formula & symmetry & case & method & remark & surface energy [J/m²] \\
\hline
Y$_3$PSb$_2$(100) surface & I4/mmm, tetragonal & thickness t = 10.5 Å & HSE & doubtful: it includes the strain energy of another functional's geometry & 1.2 \\
Sr$_3$SiO(100) surface & Pnma, orthorhombic & thickness t = 10.6 Å & HSE & - & 0.6 \\
CdIn$_2$GeAs$_4$(100) surface & I$\bar{4}$2m, tetragonal & thickness t = 15.1 Å & GGA-PBEsol & - & 0.9 \\
Pd$_2$Bi(010) surface & Cmc2$_1$, orthorhombic & thickness t = 18.2 Å & HSE03 & doubtful: it includes the strain energy of another functional's geometry & 0.9 \\